First-principles data

## Ca2 Ir1 Pd3 Sn4 [P4̄m2]
DFT-HSE06 results
density of states within about 0.4 eV of the Fermi energy: 0.361 states/eV per atom

## C5 Cr2 Ta2 Ti1 [R3m], Nb_Ti, substituted fraction x = 1/4
DFT-r2SCAN results
remark: not the ground state
density of states within about 0.4 eV of the Fermi energy: 0.307 states/eV per atom
spin polarisation in the vicinity of the Fermi level: 27.09 %
largest atomic spin magnetic moment: 2.281 Bohr magnetons

## As2 Bi1 Y3 [P3̄m1], neutral Bi_As, calculated in a cell of 24 atoms
OFR2 results
density of states within about 0.4 eV of the Fermi energy: 0.178 states/eV per atom

## TaNi5 [Cmmm]
DFT-r2SCAN results
density of states within about 0.4 eV of the Fermi energy: 0.871 states/eV per atom

## Ag1 Cu3 P4 Sr2 [P4̄m2], neutral Vac_Cu (5-fold site), calculated in a cell of 30 atoms
TASK results
density of states within about 0.4 eV of the Fermi energy: 0.351 states/eV per atom

## Ir3 Zn1 [I4/mmm], Ga_Zn, substituted fraction x = 1/8
DFT-HSE06 results
density of states within about 0.4 eV of the Fermi energy: 0.413 states/eV per atom

## L12 Ni3Fe [Pm-3m], Ti substituting for Fe, 11.1% Ti
DFT-r2SCAN results
density of states within about 0.4 eV of the Fermi energy: 0.615 states/eV per atom
spin polarisation in the vicinity of the Fermi level: -52.81 %
net spin magnetic moment per cell: 42.04 Bohr magnetons
largest atomic spin magnetic moment: 3.178 Bohr magnetons

## Mn1 Pt5 [C2/m]
LDA (VWN) results
remark: not the ground state
density of states within about 0.4 eV of the Fermi energy: 1.157 states/eV per atom
spin polarisation in the vicinity of the Fermi level: 23.80 %
largest atomic spin magnetic moment: 3.656 Bohr magnetons